monoclinic Sr2ZnTaO6 (space group C2/m, no. 12) by r²SCAN -> magnitude of the O spin magnetic moment with spin-orbit coupling 0.14 μ_B, net spin moment with SOC 0.96 μB per formula unit